Calculated properties

Q: What does r2SCAN meta-GGA give for Ti₃TaAl₂C₂ (P-3m1)?
A: The formation enthalpy is -0.8 eV/atom.